Simulation summary

Hf36CuSn18P17 [P-3m1] was studied in r2SCAN, where its volume equals 20.5 Å³/atom.

Within HSE06, MgHgSe2 [I-42d] is found to have a volume of 27.8 Å³/atom.

Sr3Ga2O6 [P21/c] was studied in r2SCAN, where its volume equals 16.3 Å³/atom.

Ce2Ni5B4 [C2/m] was studied in r2SCAN, where its volume equals 12.2 Å³/atom.